First-principles data

According to DFT (LDA), a La_{U} center in tetragonal U2PtC2 [I4/mmm, #139] (1 in 10) has an electronic density of states near the Fermi level (within about 0.4 eV) of 1.859 states/eV per atom, a near-E_F spin polarization of 41.11 %, a total spin magnetic moment of the cell of 8.439 μB and a maximum spin magnetic moment on a single atom of 0.791 μB. At the DFT-HSE06 level, the (001) surface of Fe3N2 [Pnma] (16.5 Å film) shows a calculated band gap of 0.00 eV. According to DFT (LDA), a (100) slab of orthorhombic Ti2Ta2Zn [Fmmm, #69] (3.5 Å film) (remark: doubtful) has an electronic density of states near the Fermi level (within about 0.2 eV) of 1.435 states/eV per atom. At the DFT-r2SCAN level, an Au_{Pd} center in hexagonal MgHfPd2 [P63/mmc, #194] (1 in 16) shows an electronic density of states near the Fermi level (within about 0.4 eV) of 0.567 states/eV per atom. At the DFT-PBEsol level, a (100) film of Cs3Rb2I5 (about 8 Å thick ({211} on the underlying cubic axes), with Na for the outermost Cs) shows a ⟨d_NN⟩ of 3.153 Å, a thickness d from the bottommost to the topmost atom of 4.874 Å and a shortest interatomic distance between a substituted site and the remainder of the film of 2.969 Å. According to DFT-PBEsol, Au2Ag7 [P-62m] has a formation energy of -0.01 eV atom⁻¹. At the DFT-PBEsol level, Y substituting for Mo in scheelite-type SrMoO4 [I41/a] (12.5% Y) shows a total spin magnetic moment of the cell of 3 μB and a maximum spin magnetic moment on a single atom of 0.544 μB. At the DFT-r2SCAN level, a neutral V_{S} center (site 1 of 2) in trigonal Cd4SSe3 [P3m1, #156] (48-atom cell, from the pure elements) shows a defect formation enthalpy ΔH_f of 3.18 eV. At the HISS level, a sheet of USeO5 [P21/m] (2 layers) shows a VBM depth below vacuum of 8.68 eV. At the DFT-r2SCAN level, a (100) slab of tetragonal LuCu2Si2 [I4/mmm, #139] (5.8 Å film) shows a calculated band gap of 0.00 eV. As measured, bulk LuCu2Si2 (I4/mmm) has a band gap of 0 eV (a metal, no gap). According to PET-MAD-S 1.6 (machine-learned potential), rhombohedral Ba6Ga5N [R-3c, #167] has a formation energy of -0.61 eV atom⁻¹. At the DFT (LDA) level, In5Ga3As8 [Pm] (remark: doubtful: the k-points may have missed a band edge, or a crossing of bands) shows a calculated ε(lowest unoccupied) − ε(highest occupied) of 0.067 eV. At the TM level, a neutral V_{K} center in hexagonal KMnCO3F [P-6c2, #188] (42-atom cell, from the pure elements) (remark: not the ground state; doubtful: it includes the strain energy of another functional's geometry) shows a defect formation enthalpy ΔH_f of 3.06 eV. According to r2SCAN+SOC, a Mo_{Ti} center (next to 8 Al and 4 Ti) in tetragonal Ti3InAl2 [P4/mmm, #123] (1 in 12) has a ΔE_sub of 0.44 eV. At the DFT-HSE06 level, tetragonal CoPtPdNi [I-4m2, #119] shows a calculated band gap of 0.00 eV. According to DFT (LDA), Y16Sc3Al5O36 [P1] has a formation energy of -3.75 eV atom⁻¹. At the DFT-PBEsol level, a (100) slab of tetragonal Cs3Ag2Cl3Br2 [I4/mmm, #139] (7.7 Å film) shows an electron affinity (EA) of 2.78 eV. At the HISS level, Sr2YSbO6 [P21/c] shows a calculated largest gap near E_F of 7.076 eV and a calculated ε(lowest unoccupied) − ε(highest occupied) of 7.076 eV. According to r2SCAN+D3(BJ)-ATM, WRuCu2Al6 [Amm2] has an electronic density of states near the Fermi level (within about 0.4 eV) of 0.437 states/eV per atom. At the DD-PBE0 level, a neutral Bi-on-Mo antisite (5-fold site) in CuBiMo2O8 [P1] (36-atom cell) shows a calculated ε(lowest unoccupied) − ε(highest occupied) of 1.495 eV, a total spin magnetic moment of the cell of 1 μB and a maximum spin magnetic moment on a single atom of 0.670 μB. According to BEEF-vdW, the (100) surface of Ba2MgP2 [Cmc21] (6.6 Å film) has a VBM depth below vacuum of 3.42 eV. At the DFT-r2SCAN level, a C_{N} center (next to 1 Al and 3 Ga) in rhombohedral GaAlN2 [R3m, #160] (1 in 16) shows a cell parameter a of 3.136 Å, a unit-cell edge length c of 30.97 Å, a mean dopant-site bond length (CN = 4) of 1.951 Å and a relative change in volume per atom of 0.815 %. At the DFT-r2SCAN level, a neutral Sc_{Sn} center in hexagonal Sc3SnN2 [P63/mmc, #194] (36-atom cell) shows an electronic density of states near the Fermi level (within about 0.4 eV) of 0.380 states/eV per atom. At the PET-OMat-S (machine-learned potential) level, a (110) slab of orthorhombic FeCoPt2 [Pmmm, #47] (4.3 Å film) shows a γ_surf of 1.64 J/m^2.